Q: What does r²SCAN+rVV10//rev-vdW-DF2 give for CH3CH(CH3)OH* → CH3C(CH3)OH* + H* on Ru(0001) already carrying 2.9 × 10¹⁴ CH2CHCH2/cm² (1.02 nm² cell) (remark: the same calculation in rev-vdW-DF2 missed its lab check on clean surfaces' barriers; it binds differently on the clean surface)?
A: The change in transition-state energy from the clean surface, with both energies relative to the gas is 0.43 eV.

Q: What does r²SCAN+rVV10//rev-vdW-DF2 give for the surface step Ni(CO)4(ads) → Ni(CO)3(ads) + CO(ads) on Al/Ni-terminated NiAl(110) with a preadsorbed C2H5 coverage of 4.3 nm⁻² (0.94 nm² cell) (remark: the same calculation in rev-vdW-DF2 missed its lab check on clean surfaces' barriers; the layer rearranges into a higher form than its reference, and a lower one may exist; the clean surface was searched harder than the layer; the clean surface's value is doubtful)?
A: The change in transition-state energy from the clean surface, with both energies relative to the gas is 0.26 eV.